{"formula": "Ba6O5F", "sg": "C2/m", "case": "P substituting for O (site 2 of 3), 1 in 15", "xc": "HSE06", "density of states within about 0.4 eV of the Fermi level [states/eV per atom]": 0.149}